First-principles data

vanadium tin selenide (VSn2Se6) (P-31m) was studied in PBEsol+DMFT (remark: not the ground state), where its largest local d moment surviving at long times in the paramagnet equals 0.669 μB, its highest instantaneous on-site magnetic moment of the d electrons equals 1.942 μB and its quasiparticle mass enhancement factor m*/m_b equals 1.392.
NbSn2S3Se3 (R3) was studied in PBEsol+DMFT, where its largest local d moment surviving at long times in the paramagnet equals 0.147 μB, its highest instantaneous on-site magnetic moment of the d electrons equals 1.669 μB and its quasiparticle mass enhancement factor m*/m_b equals 1.064.
Within PBEsol+DMFT, awaruite (Ni3Fe) (+3% biaxial strain parallel to (111)) is found to have a largest local d moment surviving at long times in the paramagnet of 2.628 μB and a highest instantaneous on-site magnetic moment of the d electrons of 2.818 μB.
hexagonal tricobalt nitride (-1.5% biaxial strain parallel to (11-20)) was studied in PBEsol+DMFT, where its largest local d moment surviving at long times in the paramagnet equals 0.485 μB, its highest instantaneous on-site magnetic moment of the d electrons equals 1.545 μB and its quasiparticle mass enhancement factor m*/m_b equals 1.981.